NaTeOF5 (P-1)
functional: r2SCAN+rVV10
net magnetic moment μ: 0.00 μB/atom

HgHfN$_{2}$ (R$\bar{3}$m), v$_{N}$ center
functional: a hydrogen-like model (on r2SCAN+rVV10's band mass)
remark: a hydrogen-like estimate
E$_{C}$ − E$_{D}$ (DD-RSH-CAM): 0.01 eV
depth of the deepest anion vacancy level from the nearest band edge (DD-RSH-CAM): 0.01 eV

TaVO$_{5}$ (Pnma)
functional: DFT (r2SCAN)
ΔE$_{f}$: -2.83 eV per atom

Na$_{3}$W$_{10}$Si$_{16}$ (I4/mmm)
functional: hybrid DFT (HSE06)
calculated E$_{gap}$: 0.00 eV

Zn$_{4}$ScTe$_{6}$ (C2/m)
functional: r2SCAN+rVV10
ΔE$_{f}$: -0.65 eV per atom

LiSr$_{4}$B$_{3}$N$_{6}$ (Im$\bar{3}$m)
functional: r2SCAN+rVV10
net magnetic moment μ: 0.00 μB/atom

ZnReSiO$_{2}$N$_{2}$ (P$\bar{4}$m2), (110) surface
functional: DFT (r2SCAN)
ionization energy: 4.06 eV

Ba$_{2}$CrS$_{4}$ (I4/mmm)
functional: DFT (r2SCAN)
density: 4.33 g/cc
decomposition energy (negative if stable): 115 meV per atom
cohesive energy (E$_{coh}$): 4.44 eV per atom
density of states at the Fermi level: 0.70 per eV per atom

K$_{2}$Zn$_{2}$PdO$_{4}$ (Pbam)
functional: DFT (r2SCAN)
atomic volume: 18.6 Å3/atom

ErZnGa (P63mc)
functional: DFT (r2SCAN)
density: 8.68 g/cc
decomposition energy (negative if stable): -65 meV per atom
density of states at the Fermi level: 0.12 per eV per atom

LuZrBe$_{2}$Si$_{2}$ (P$\bar{3}$m1)
functional: DFT (r2SCAN)
K$_{0}$: 122 GPa

Ti$_{2}$AsSe$_{2}$ (R$\bar{3}$m)
functional: DFT (r2SCAN)
calculated E$_{gap}$: 0.00 eV

indium orthophosphate (I4$_{1}$/amd), (100) surface
functional: DFT (r2SCAN)
ionization energy: 8.08 eV

ZrWO$_{4}$ (P2$_{1}$/c)
functional: SCAN
atomic volume: 11.7 Å3/atom

Hf$_{2}$Ta$_{2}$Ni$_{4}$ZnSn$_{3}$ (P$\bar{4}$2m)
functional: DFT (r2SCAN)
ΔE$_{f}$: -0.39 eV per atom

Cd2GaTaN4 (I-4)
functional: DFT (r2SCAN)
density: 7.80 g/cc
cohesive energy (E$_{coh}$): 4.49 eV per atom